DFT results

r2SCAN+SOC predicts that NbP$_2$ (niobium diphosphide) (C2/m) has a ΔH$_f$ of -0.77 eV per atom. HSE06 predicts that CsMnSe2 (I-4m2) has a ΔH$_f$ of -0.89 eV per atom. RPA@r2SCAN predicts that ScIn2GaN4 (Pmm2) has a ΔH$_f$ of -0.45 eV per atom. optB86b-vdW predicts that L21 Rh$_2$MnSb has a ΔH$_f$ of -0.24 eV per atom. PBEsol predicts that AgSbSe$_2$ (silver antimony selenide) (Pnma) has a ΔH$_f$ of -0.15 eV per atom. In experiments on AgSbSe2 (Fm-3m), the formation enthalpy is -91 kJ/mol (298 K, EMF). PBEsol gives Be2Ge2PBi2As (P1) a ΔH$_f$ of 0.05 eV per atom. AM05 predicts that CdCs$_2$GeS$_4$ (I$\bar{4}$) has a ΔH$_f$ of -0.90 eV per atom. HSE06 predicts that ScAgGa2 (Fm-3m) (remark: doubtful: it includes the strain energy of another functional's geometry) has a ΔH$_f$ of -0.31 eV per atom. PET-OMat-S (machine-learned potential) gives KCoSe2 (R3m) a ΔH$_f$ of -0.56 eV per atom. PBEsol predicts that CuTiZr (I4mm) has a ΔH$_f$ of -0.12 eV per atom. LDA predicts that chalcopyrite ZnSiSb$_2$ has a ΔH$_f$ of 0.06 eV per atom. AM05 gives AuRbCsP (Ama2) (remark: doubtful: it includes the strain energy of another functional's geometry) a ΔH$_f$ of -0.41 eV per atom. PET-OMat-S (machine-learned potential) predicts that CrV$_3$Ta$_2$ (R$\bar{3}$m) has a ΔH$_f$ of -0.16 eV per atom. HSE06 gives RuWTa$_2$ (Fm$\bar{3}$m) a ΔH$_f$ of -0.41 eV per atom. AM05 gives ZnScS2 (R-3m) a ΔH$_f$ of -1.10 eV per atom. BLYP predicts that Mn$_2$VTa$_3$Ti$_4$ (Amm2) (remark: doubtful: it includes the strain energy of another functional's geometry) has a ΔH$_f$ of 0.00 eV per atom. MS1 gives In$_2$RaBr$_6$ (R3) (remark: doubtful: it includes the strain energy of another functional's geometry) a ΔH$_f$ of -1.31 eV per atom. r2SCAN gives Zn$_3$MgSTe$_3$ (Pm) a ΔH$_f$ of -0.74 eV per atom. optB88-vdW predicts that TaW2MoAs4 (Amm2) has a ΔH$_f$ of -0.03 eV per atom. PBEsol predicts that ZnPb$_3$Se$_2$Te$_2$ (Amm2) has a ΔH$_f$ of -0.39 eV per atom. HSE06 predicts that Pd$_3$Al (Pm$\bar{3}$m) has a ΔH$_f$ of -0.75 eV per atom. LDA predicts that Pd5Sn (C2) (remark: doubtful: it includes the strain energy of another functional's geometry) has a ΔH$_f$ of -0.34 eV per atom. PBEsol predicts that K$_2$ZrF$_6$ (potassium hexafluorozirconate) (P$\bar{3}$1m) has a ΔH$_f$ of -3.40 eV per atom. PBEsol predicts that Pb2HfZrO6 (R3) has a ΔH$_f$ of -2.51 eV per atom.